## tetragonal As2 In3 P1 [I$\bar{4}$m2]
GFN1-xTB (tight binding) results
energy relative to the C2221 order: 2.958 meV/atom